Pt3Se4S2 (R3), ultrathin sheet, thickness 1 layer | r²SCAN+D3(BJ)-ATM (remark: doubtful) | ionization energy 5.96 eV